crystal & space group & system & theory & result \\
\hline
perovskite BaZrS3(100) slab & Pnma & - & r2SCAN+rVV10 & ionization potential 6.18 eV \\
BaMn6O12 & C2/m & - & r2SCAN & ρ 5.25 g/cm³; signed distance to the hull of all other phases (positive above) -7 meV per atom; atomization energy per atom 5.16 eV per atom \\
spinel ZnSc2Se4 & - & - & r2SCAN+rVV10 & formation energy per atom -1.63 eV per atom \\
CdAsP & I212121 & - & r2SCAN & ion-clamped dielectric constant (r²SCAN) 11.02 \\
Cd6RhO8 & Fm-3m & - & r2SCAN & formation energy per atom -1.17 eV per atom \\
BaPd2SbAs & I4/mmm & - & r2SCAN & B0 78 GPa \\
Cu2Al2SeS3 & C2 & - & AMSET without the carriers' screening of phonons (r2SCAN's bands fitted to HSE06's, with spin-orbit coupling) & AMSET-calculated hole mobility μh at 600 K 11 cm²/(V s); AMSET power factor S²σ at optimal hole doping at 600 K 13.7 μW/(cm K²); thermoelectric power from AMSET for 10¹⁹ holes/cm³ at 600 K 463 μV K⁻¹; figure of merit zT at 600 K and optimal hole doping, using an assumed value of κl 0.46; μh (AMSET, 600 K, second-best axis) 9 cm²/(V s); polar optical phonon scattering rate of holes in the pure crystal at 600 K 123.7 per ps \\
KAg3S2 & Fd-3m & - & the Bethe-Salpeter equation for an X-ray absorption spectrum (on r2SCAN's bands) & Bethe–Salpeter S 1s photoabsorption cross section at the lowest-energy peak 0.32 Mb \\
MgCoZn & Imma & - & r2SCAN & volume per atom 14.4 Å^3/atom \\
ScHf3 & P63/mmc & - & r2SCAN & shear modulus 61 GPa; Young modulus 150 GPa \\
YSc2N3 & P-3m1 & temperature: 300, bands: hse06, doping: 19 & Boltzmann transport at a constant relaxation time (r2SCAN's bands fitted to HSE06's, with spin-orbit coupling) & thermoelectric power from the band structure alone for 10¹⁹ electrons/cm³ at 300 K -255 μV K⁻¹; conductivity mass of electrons (n = 10¹⁹ cm⁻³, T = 300 K) 0.25 m0; electron Fermi-surface complexity factor (carrier density 10¹⁹ cm⁻³, T = 300 K) 4.7; (S²σ)_max for electron doping (CRTA, τ = 10 fs, T = 300 K) 9.9 μW/(cm K²); n-type PF_max (best axis, 300 K, τ = 10 fs) 10.1 μW/(cm K²); n-type PF_best/PF_worst at 300 K and the optimal doping for the best axis 1.0 \\
LaOSe & Cmce & - & r2SCAN & calculated Kane energy at the minimum direct band gap 0.12 eV \\